{"formula": "B₄NP₂As", "sg": "R3m", "xc": "DFT (PBEsol)", "polycrystalline shear modulus in the Voigt-Reuss-Hill approximation [GPa]": 99.07, "aggregate Young's modulus Y (VRH) [GPa]": 250.6, "second-order elastic constant C11 [GPa]": 288.2, "second-order elastic constant C12 [GPa]": 164.6, "second-order elastic constant C13 [GPa]": 58.11, "second-order elastic constant C33 [GPa]": 462.0}
{"formula": "Ba₂GaNbO₆", "sg": "Fm3̄m", "xc": "PET-OMAD-S (machine-learned potential)", "polycrystalline shear modulus in the Voigt-Reuss-Hill approximation [GPa]": 83.08, "aggregate Young's modulus Y (VRH) [GPa]": 212.1, "second-order elastic constant C11 [GPa]": 238.7, "second-order elastic constant C12 [GPa]": 118.0, "second-order elastic constant C44 [GPa]": 102.9, "Hill-averaged Poisson ratio": 0.277}
{"formula": "SrRhSn", "sg": "P4/nmm", "xc": "MACE-MPA-0 (machine-learned potential)", "polycrystalline shear modulus in the Voigt-Reuss-Hill approximation [GPa]": 20.69, "aggregate Young's modulus Y (VRH) [GPa]": 52.70, "second-order elastic constant C11 [GPa]": 73.73, "second-order elastic constant C12 [GPa]": 20.72, "second-order elastic constant C13 [GPa]": 26.57, "second-order elastic constant C33 [GPa]": 55.26}
{"formula": "InGa₂AlSb₄", "sg": "I4̄", "xc": "DFT (PBEsol)", "polycrystalline shear modulus in the Voigt-Reuss-Hill approximation [GPa]": 27.66, "aggregate Young's modulus Y (VRH) [GPa]": 70.04, "second-order elastic constant C11 [GPa]": 75.89, "second-order elastic constant C12 [GPa]": 37.20, "second-order elastic constant C13 [GPa]": 37.02}
{"formula": "MgTaVO₂F₈", "sg": "Cm", "xc": "rVV10", "polycrystalline shear modulus in the Voigt-Reuss-Hill approximation [GPa]": 9.45, "aggregate Young's modulus Y (VRH) [GPa]": 25.34, "Hill-averaged Poisson ratio": 0.341}
{"formula": "ScY₂AlN₄", "sg": "P2/m", "xc": "PET-OMAD-S (machine-learned potential)", "polycrystalline shear modulus in the Voigt-Reuss-Hill approximation [GPa]": 109.0, "aggregate Young's modulus Y (VRH) [GPa]": 271.7, "Hill-averaged Poisson ratio": 0.246, "polycrystalline longitudinal elastic wave velocity vl [km/s]": 7.844, "transverse wave speed cT in a polycrystalline solid [km/s]": 4.550, "ΘD (elastic) [K]": 655.6}
{"formula": "Cs₂SCl₄Br₂", "sg": "I4/mmm", "xc": "PET-OMat-S+D3(BJ) (machine-learned potential)", "polycrystalline shear modulus in the Voigt-Reuss-Hill approximation [GPa]": 7.51, "aggregate Young's modulus Y (VRH) [GPa]": 19.05, "second-order elastic constant C11 [GPa]": 23.20, "second-order elastic constant C12 [GPa]": 7.95, "second-order elastic constant C13 [GPa]": 10.62, "second-order elastic constant C33 [GPa]": 18.61}
{"formula": "Sn₄AsIBr₄", "sg": "Cm", "xc": "DFT (PBEsol)", "polycrystalline shear modulus in the Voigt-Reuss-Hill approximation [GPa]": 9.03, "aggregate Young's modulus Y (VRH) [GPa]": 23.08, "maximum phonon frequency at Γ (simulation cell) [cm⁻¹]": 158.0, "formation energy referenced to the C2/m phases of Sn₄AsI₅ and Sn₄AsBr₅ [meV per atom]": 0.909, "Hill-averaged Poisson ratio": 0.278, "polycrystalline longitudinal elastic wave velocity vl [km/s]": 2.421}
{"formula": "Sc₂GaN₃", "sg": "Immm", "xc": "DFT (r2SCAN)", "polycrystalline shear modulus in the Voigt-Reuss-Hill approximation [GPa]": 131.7, "aggregate Young's modulus Y (VRH) [GPa]": 327.9, "Hill-averaged Poisson ratio": 0.245, "polycrystalline longitudinal elastic wave velocity vl [km/s]": 8.706, "transverse wave speed cT in a polycrystalline solid [km/s]": 5.062}
{"formula": "Pb₃Ge₅", "sg": "Amm2", "xc": "PET-OMat-S (machine-learned potential)", "remark": "doubtful: it relaxed to a cell whose proportions differ from the given one's by over 8%", "polycrystalline shear modulus in the Voigt-Reuss-Hill approximation [GPa]": 8.76, "aggregate Young's modulus Y (VRH) [GPa]": 24.46, "Hill-averaged Poisson ratio": 0.396, "polycrystalline longitudinal elastic wave velocity vl [km/s]": 2.767, "transverse wave speed cT in a polycrystalline solid [km/s]": 1.150, "ΘD (elastic) [K]": 123.5}
{"formula": "Hf2TiSe4S2", "sg": "P-1", "xc": "rVV10", "polycrystalline shear modulus in the Voigt-Reuss-Hill approximation [GPa]": 23.49, "aggregate Young's modulus Y (VRH) [GPa]": 58.15, "maximum phonon frequency at Γ (simulation cell) [cm⁻¹]": 297.9, "formation energy referenced to the R3̄ phases of Hf₂TiSe₆ and Hf₂TiS₆ [meV per atom]": 1.385, "Hill-averaged Poisson ratio": 0.238}
{"formula": "AuAg₂Zn", "sg": "P4/mmm", "xc": "PET-OMat-S (machine-learned potential)", "polycrystalline shear modulus in the Voigt-Reuss-Hill approximation [GPa]": 23.33, "aggregate Young's modulus Y (VRH) [GPa]": 64.87, "second-order elastic constant C11 [GPa]": 116.2, "second-order elastic constant C12 [GPa]": 96.16, "second-order elastic constant C13 [GPa]": 87.01, "second-order elastic constant C33 [GPa]": 116.6}
{"formula": "SnGeSb₂Te₅", "sg": "R3m", "xc": "r²SCAN+rVV10", "polycrystalline shear modulus in the Voigt-Reuss-Hill approximation [GPa]": 15.83, "aggregate Young's modulus Y (VRH) [GPa]": 40.77, "second-order elastic constant C11 [GPa]": 66.42, "second-order elastic constant C12 [GPa]": 28.04, "second-order elastic constant C13 [GPa]": 18.78, "second-order elastic constant C33 [GPa]": 38.43}
{"formula": "AgZnAsO₄", "sg": "I4̄", "xc": "DFT (PBEsol)", "polycrystalline shear modulus in the Voigt-Reuss-Hill approximation [GPa]": 15.66, "aggregate Young's modulus Y (VRH) [GPa]": 42.23, "second-order elastic constant C11 [GPa]": 79.40, "second-order elastic constant C12 [GPa]": 60.49, "second-order elastic constant C13 [GPa]": 38.82}
{"formula": "BaInBO₃F₂", "sg": "P6₃/m", "xc": "DFT (PBEsol)", "polycrystalline shear modulus in the Voigt-Reuss-Hill approximation [GPa]": 30.99, "aggregate Young's modulus Y (VRH) [GPa]": 80.78, "second-order elastic constant C11 [GPa]": 133.7, "second-order elastic constant C12 [GPa]": 82.20, "second-order elastic constant C13 [GPa]": 32.71}
{"formula": "chalcopyrite BeGeP₂", "xc": "PET-OMAD-S (machine-learned potential)", "polycrystalline shear modulus in the Voigt-Reuss-Hill approximation [GPa]": 57.63, "aggregate Young's modulus Y (VRH) [GPa]": 141.2, "second-order elastic constant C11 [GPa]": 140.2, "second-order elastic constant C12 [GPa]": 57.69, "second-order elastic constant C13 [GPa]": 58.03, "second-order elastic constant C33 [GPa]": 144.1}
{"formula": "Hg₂Mg₄SeTe₅", "sg": "P3m1", "xc": "SOGGA", "polycrystalline shear modulus in the Voigt-Reuss-Hill approximation [GPa]": 10.88, "aggregate Young's modulus Y (VRH) [GPa]": 29.91, "second-order elastic constant C11 [GPa]": 55.19, "second-order elastic constant C12 [GPa]": 34.93, "second-order elastic constant C13 [GPa]": 28.85, "second-order elastic constant C33 [GPa]": 63.28}
{"formula": "HfGe₃O₈", "sg": "Cmmm", "xc": "DFT (r2SCAN)", "polycrystalline shear modulus in the Voigt-Reuss-Hill approximation [GPa]": 132.8, "aggregate Young's modulus Y (VRH) [GPa]": 336.9, "Hill-averaged Poisson ratio": 0.269, "polycrystalline longitudinal elastic wave velocity vl [km/s]": 7.651, "transverse wave speed cT in a polycrystalline solid [km/s]": 4.303}
{"formula": "Co₄Nb₃V", "sg": "I4/mmm", "xc": "PET-OMat-S (machine-learned potential)", "polycrystalline shear modulus in the Voigt-Reuss-Hill approximation [GPa]": 54.62, "aggregate Young's modulus Y (VRH) [GPa]": 149.9, "maximum phonon frequency at Γ (simulation cell) [cm⁻¹]": 283.0, "formation energy referenced to the P4/mmm phases of CoV and CoNb [meV per atom]": 29.60, "Hill-averaged Poisson ratio": 0.372, "polycrystalline longitudinal elastic wave velocity vl [km/s]": 5.586}
{"formula": "Mg₂HfZr₇Zn₂", "sg": "I4mm", "xc": "PET-OMat-S (machine-learned potential)", "polycrystalline shear modulus in the Voigt-Reuss-Hill approximation [GPa]": 31.53, "aggregate Young's modulus Y (VRH) [GPa]": 82.24, "maximum phonon frequency at Γ (simulation cell) [cm⁻¹]": 218.8, "formation energy referenced to the P4/mmm phases of MgZr₄Zn and MgHf₄Zn [meV per atom]": -2.713, "Hill-averaged Poisson ratio": 0.304, "polycrystalline longitudinal elastic wave velocity vl [km/s]": 4.211}
{"formula": "HgCd₃STe₃", "sg": "P3m1", "xc": "Stillinger-Weber (force field)", "polycrystalline shear modulus in the Voigt-Reuss-Hill approximation [GPa]": 21.27, "aggregate Young's modulus Y (VRH) [GPa]": 55.36, "second-order elastic constant C11 [GPa]": 76.12, "second-order elastic constant C12 [GPa]": 33.05, "second-order elastic constant C13 [GPa]": 29.77, "second-order elastic constant C33 [GPa]": 81.32}
{"formula": "SrRhFeB2", "sg": "I-4m2", "xc": "SevenNet-l3i5 (machine-learned potential)", "polycrystalline shear modulus in the Voigt-Reuss-Hill approximation [GPa]": 38.01, "aggregate Young's modulus Y (VRH) [GPa]": 98.93, "second-order elastic constant C11 [GPa]": 168.1, "second-order elastic constant C12 [GPa]": 59.41, "second-order elastic constant C13 [GPa]": 45.56, "second-order elastic constant C33 [GPa]": 122.3}
{"formula": "Cu₂GaAlSe₄", "sg": "I4̄2m", "xc": "DFT (PBEsol)", "polycrystalline shear modulus in the Voigt-Reuss-Hill approximation [GPa]": 29.40, "aggregate Young's modulus Y (VRH) [GPa]": 77.70, "second-order elastic constant C11 [GPa]": 96.56, "second-order elastic constant C12 [GPa]": 61.27, "second-order elastic constant C13 [GPa]": 59.91}
{"formula": "Ac₄AsPH₄Br₂", "sg": "C2/m", "xc": "DFT (PBEsol)", "polycrystalline shear modulus in the Voigt-Reuss-Hill approximation [GPa]": 38.57, "aggregate Young's modulus Y (VRH) [GPa]": 94.05, "maximum phonon frequency at Γ (simulation cell) [cm⁻¹]": 1016, "formation energy referenced to the P3̄m1 phases of Ac₂PH₂Br and Ac₂AsH₂Br [meV per atom]": 1.349, "Hill-averaged Poisson ratio": 0.219, "polycrystalline longitudinal elastic wave velocity vl [km/s]": 3.779}
{"formula": "ZrTaPd10", "sg": "C2/m", "xc": "PET-OMat-S (machine-learned potential)", "polycrystalline shear modulus in the Voigt-Reuss-Hill approximation [GPa]": 68.36, "aggregate Young's modulus Y (VRH) [GPa]": 181.0, "Hill-averaged Poisson ratio": 0.324, "polycrystalline longitudinal elastic wave velocity vl [km/s]": 4.733, "transverse wave speed cT in a polycrystalline solid [km/s]": 2.414, "ΘD (elastic) [K]": 321.2}
{"formula": "Ca4N2ClI", "sg": "R-3m", "xc": "PET-OMat-S (machine-learned potential)", "polycrystalline shear modulus in the Voigt-Reuss-Hill approximation [GPa]": 36.55, "aggregate Young's modulus Y (VRH) [GPa]": 89.23, "second-order elastic constant C11 [GPa]": 117.2, "second-order elastic constant C12 [GPa]": 32.55, "second-order elastic constant C13 [GPa]": 22.10, "second-order elastic constant C33 [GPa]": 95.47}
{"formula": "Ti5Ru", "sg": "Cmmm", "xc": "PET-OMat-S (machine-learned potential)", "polycrystalline shear modulus in the Voigt-Reuss-Hill approximation [GPa]": 46.31, "aggregate Young's modulus Y (VRH) [GPa]": 123.7, "Hill-averaged Poisson ratio": 0.335, "polycrystalline longitudinal elastic wave velocity vl [km/s]": 5.696, "transverse wave speed cT in a polycrystalline solid [km/s]": 2.836, "ΘD (elastic) [K]": 373.2}
{"formula": "Li₂BaCaP₂", "sg": "P3̄m1", "xc": "MACE-MPA-0 (machine-learned potential)", "polycrystalline shear modulus in the Voigt-Reuss-Hill approximation [GPa]": 29.62, "aggregate Young's modulus Y (VRH) [GPa]": 73.66, "second-order elastic constant C11 [GPa]": 96.77, "second-order elastic constant C12 [GPa]": 25.63, "second-order elastic constant C13 [GPa]": 33.29, "second-order elastic constant C33 [GPa]": 60.34}
{"formula": "GaBNAs", "sg": "P-6m2", "xc": "rev-vdW-DF2", "polycrystalline shear modulus in the Voigt-Reuss-Hill approximation [GPa]": 40.43, "aggregate Young's modulus Y (VRH) [GPa]": 101.2, "second-order elastic constant C11 [GPa]": 370.1, "second-order elastic constant C12 [GPa]": 127.5, "second-order elastic constant C13 [GPa]": 2.18}
{"formula": "Ti₃WAl₂", "sg": "P3̄m1", "xc": "hybrid DFT (HSE06)", "polycrystalline shear modulus in the Voigt-Reuss-Hill approximation [GPa]": 90.65, "aggregate Young's modulus Y (VRH) [GPa]": 228.4, "second-order elastic constant C11 [GPa]": 306.2, "second-order elastic constant C12 [GPa]": 108.3, "second-order elastic constant C13 [GPa]": 70.62, "second-order elastic constant C33 [GPa]": 315.8}
{"formula": "Ni₂Ag₅", "sg": "C2/m", "xc": "PET-OMat-S (machine-learned potential)", "polycrystalline shear modulus in the Voigt-Reuss-Hill approximation [GPa]": 27.65, "aggregate Young's modulus Y (VRH) [GPa]": 76.38, "Hill-averaged Poisson ratio": 0.381, "polycrystalline longitudinal elastic wave velocity vl [km/s]": 3.809, "transverse wave speed cT in a polycrystalline solid [km/s]": 1.669, "ΘD (elastic) [K]": 224.1}
{"formula": "Cu₂CdGeSTe₃", "sg": "Cm", "xc": "SevenNet-0 (machine-learned potential)", "polycrystalline shear modulus in the Voigt-Reuss-Hill approximation [GPa]": 10.46, "aggregate Young's modulus Y (VRH) [GPa]": 29.14, "Hill-averaged Poisson ratio": 0.393, "polycrystalline longitudinal elastic wave velocity vl [km/s]": 3.261, "transverse wave speed cT in a polycrystalline solid [km/s]": 1.369, "ΘD (elastic) [K]": 153.6}